Na2Al2Te3S (space group P1)
functional: hybrid DFT (HSE06)
theoretical bandgap: 2.91 eV

Ag2Li2Na (space group P4/mmm, tetragonal)
functional: DFT (r2SCAN)
current spin polarisation (positive for majority spin): 0.00 %
smallest unscreened plasma frequency for any polarisation direction: 4.76 eV
ωp (maximum over directions): 7.47 eV
resistivity scaling figure of merit ρ0 × λ: 14.9 10⁻¹⁶ Ω m²
minimum ρλ over the transport axes: 9.8 10⁻¹⁶ Ω m²
ρλ figure of merit along the least favorable axis: 20.1 10⁻¹⁶ Ω m²